At the DFT-r2SCAN level, monoclinic Ba8Te4PS15 [#8] shows a largest local magnetic moment (spin contribution) of 0.338 μB.
At the DFT-PBEsol level, Te_Mg in trirutile-type MgTa2O6 (1-in-4 replacement) (remark: doubtful: the moment doesn't fit the electron count, so bands are partly filled on this k-mesh) shows a net magnetic moment of the simulation cell (spin only) of 1.556 μB and a largest local magnetic moment (spin contribution) of 0.241 μB.
At the DFT-r2SCAN level, Ti_V in Cr3Si-type V3Ni (1-in-24 replacement) shows a density of states within about 0.4 eV of the Fermi energy of 1.227 states/eV per atom.
According to LAK, a neutral C-on-Si antisite (next to 3 C) in Si3C [P-3m1] (32-atom cell) has a density of states within about 0.4 eV of the Fermi energy of 0.140 states/eV per atom.
According to DFT-r2SCAN, orthorhombic Ti5In2Bi [#69] has a density of states within about 0.4 eV of the Fermi energy of 0.878 states/eV per atom.
At the DFT-PBEsol level, monoclinic Pb4SnSe5 [#12] shows an incompressibility of 54 GPa.
At the rVV10 level, a free-standing 2D crystal of triclinic AgBSe2 [#2] (layer number N = 1) shows a formation energy per atom of 0.1 eV/atom.
According to SCAN+rVV10, monoclinic Sn2BiSb3Te8 [#8] has a calculated E_gap (HOMO-LUMO) of 0.173 eV.
At the DFT-r2SCAN level, monoclinic Co2Ni8Zn [#12] shows a net magnetic moment μ of 0.8 μB/atom.
According to DFT (LDA), Cu_i^{×} in trigonal TlIrCrO6 [#149] (periodic cell with 27 atoms) has a density of states within about 0.4 eV of the Fermi energy of 0.603 states/eV per atom, a spin polarization near EF of 36.24 %, a net magnetic moment of the simulation cell (spin only) of 1.46 μB and a largest local magnetic moment (spin contribution) of 1.364 μB.
According to DFT-r2SCAN, V_F^{×} in monoclinic CsHF [#12] (24-site supercell, all Δμ = 0 relative to the elemental phases) has a defect formation enthalpy ΔHf of 6.2 eV.
According to v2-sregTM, an orthorhombic Pt5In2(110) slab [#66] (11.9 Å thin film) has a calculated energy band gap of 0.0 eV.
At the DFT-r2SCAN level, monoclinic Ga4PSb3 [#8] shows a density of states within about 0.4 eV of the Fermi energy of 0.043 states/eV per atom.
At the vdW-DF3-opt2 level, the (001) surface of BaNiSb [P213] (13.6 Å film) shows a vacuum work function of 3.3 eV.
At the HSE06@PBE level, a monoclinic Pb4S2SeTe(100) slab [#12] (14.0 Å thin film) shows an E_vac − E_CBM of 4.0 eV.
According to DFT-HSE06, rhombohedral In4GaTe3Se2 [#166] has a calculated energy band gap of 0.0 eV.